Simulation summary

Within r2SCAN+rVV10, the reaction SiH2Cl2(g) → SiHCl2* + H* (dissociative adsorption) at two neighbouring rebonded atoms at a step's foot (bare Si and bare Si) on Si(001)-(2×1) with SB steps having rebonded edges and H passivation away from the reaction site (4.73 nm² surface cell) (remark: not checked against measurements) is found to have a precursor-state adsorption energy before reaction (negative = bound) of -0.35 eV and a product energy referenced to the separated reactants of -2.66 eV.

The reaction O-SiMe2(NMe2)* + N2H4 → O-SiMe2(NHNH2)* + HNMe2 (co-reactant's ligand exchange; following O-H* + SiMe2(NMe2)2 → O-SiMe2(NMe2)* + HNMe2; the grafted Si is bonded to one O of the surface) on α-cristobalite SiO2(101) with 4.9 single silanols per nm² (1.63 nm² cell) was studied in HSE06-D3(BJ)//r2SCAN+rVV10 (remark: not checked against measurements), where its precursor-state adsorption energy before reaction (negative = bound) equals -0.88 eV, its reaction energy ΔE, separated reactants → separated products equals 0.25 eV, its reaction energy for the lowest-energy site found, between separated reactants and separated products equals -0.12 eV, its ΔE_rxn from the separated reactants to the adsorbed products, prior to desorption equals -0.16 eV and its energy cost of desorbing the gaseous product from the surface equals 0.41 eV.